monoclinic SnPt8Rh2 (#12) was studied in r2SCAN meta-GGA, where its V/N equals 15.4 Å³ per atom.
tetragonal BaGeAs2 (#122) was studied in r2SCAN+rVV10, where its V/N equals 27.9 Å³ per atom.
orthorhombic FeSm2N3 (#71) was studied in r2SCAN meta-GGA, where its V/N equals 13.5 Å³ per atom.
Within r2SCAN meta-GGA, cubic PdCsF3 (#221) is found to have a V/N of 16.7 Å³ per atom.
triclinic Na2BaSe2O6 (#2) was studied in r2SCAN meta-GGA, where its V/N equals 16.9 Å³ per atom.
orthorhombic C11H16O3 (#20) was studied in r2SCAN+rVV10, where its V/N equals 7.6 Å³ per atom.
Within r2SCAN meta-GGA, tetragonal Rh5Mg2B2P (#127) is found to have a V/N of 12.4 Å³ per atom.
Within r2SCAN meta-GGA, cubic RhRuFeGe (#216) is found to have a V/N of 13.4 Å³ per atom.